DFT results

TaAl in P2₁3, no. 198
functional: DFT-HSE06
cell volume per atom: 17.1 Å³/atom

La₂ScCu in P4mm, no. 99
functional: DFT-HSE06
remark: doubtful
N(E) within ~0.2 eV of E_F: 0.967 states/eV per atom

Li₂MgZnBi₂ in P4̄m2, no. 115, in the unit cell of Li₂MgZnSb₂
functional: DFT-HSE06
frequency of the lowest Γ-point optical mode (negative values denote imaginary frequencies): 41.79 cm⁻¹

Ga₇NP₃As₃ in R3m, no. 160
functional: DFT-PBEsol
incompressibility: 82 GPa

Hf₃ZrPd₆Ag₂ in I4mm, no. 107
functional: SevenNet-0 (machine-learned potential)
cell volume per atom: 17.7 Å³/atom

BeCdSSe in Pmm2, no. 25
functional: DFT (LDA)
frequency of the lowest Γ-point optical mode (negative values denote imaginary frequencies): 85.27 cm⁻¹

ZrTiRh in P4/nmm, no. 129
functional: DFT-PBEsol
C33: 196.9 GPa
C44: 80.72 GPa
Voigt-Reuss-Hill Poisson ratio ν_VRH: 0.330
v_L (polycrystal): 5.485 km/s
isotropic aggregate V_S: 2.765 km/s
Debye temperature (elastic): 360.4 K

Sc₄HfNbCo₆ in I4/mmm, no. 139
functional: r2SCAN+rVV10
remark: doubtful: it includes the strain energy of another functional's geometry
E_f: -0.33 eV/atom

Ba3MoO6 in R-3
functional: PET-OMat-S (machine-learned potential)
remark: without LO-TO splitting
highest Γ-point phonon frequency: 678 cm⁻¹

Mn3W3Si2 in R32
functional: MS-PBEl
cell volume per atom: 12.8 Å³/atom

HfInSe in P4/nmm, no. 129
functional: DFT-r2SCAN
cell volume per atom: 21.4 Å³/atom

Rh3Sn in I4/mmm, -3% biaxial strain in the (100) plane
functional: SevenNet-l3i5 (machine-learned potential)
remark: without LO-TO splitting
highest Γ-point phonon frequency: 201 cm⁻¹